Calculations on Al diffusion via vacancies in molybdenum mononitride (MoN) (Pnma) (Mo-site substitution plus Mo vacancy, b < c < a cell convention) with PBEsol on r2SCAN geometries (remark: not checked against measurements; the perfect host can distort, which makes this less sure; a structure wasn't relaxed in its final electronic state) yield a solute-vacancy binding energy (positive if they attract) of 0.44 eV.
Calculations on B on Te's site in ZnTe (F-43m) (in the growth that favours it most, with chemical potentials relative to the elements of 0 eV for B and -1.07 eV for Te) with r2SCAN+rVV10 with HSE06 band edges (remark: not checked against measurements) yield a formation energy with Fermi level at valence band top (charge -1) of 4.82 eV, a formation energy with Fermi level at valence band top (charge -2) of 5.84 eV and a formation energy with Fermi level in mid gap of 3.51 eV.
With DFT-r2SCAN, we obtain for wurtzite GaN doped with 33.3% Lu on the cation sites ((0001) film, -2% epitaxial strain, one Ga<sub>32</sub>Lu<sub>16</sub>N<sub>48</sub> SQS supercell, single-domain state) (remark: the same calculation in r2SCAN+rVV10 missed its lab check) a piezoelectric constant d33,f of a clamped film (along its normal) of 4.10 pm/V.
Calculations on AlMe2Cl adsorbed on β-Si3N4(0001) with 6.0 Cl and 6.0 NH per nm² (adsorbed as the whole molecule, 0.67 per square nanometre) with rev-vdW-DF2//r2SCAN+rVV10 (remark: not checked against measurements; counts from the monomer, though the vapour can be largely dimers; at best metastable, as a reacted form is lower in r2SCAN+rVV10) yield an adsorption energy (negative if bound) of -0.38 eV.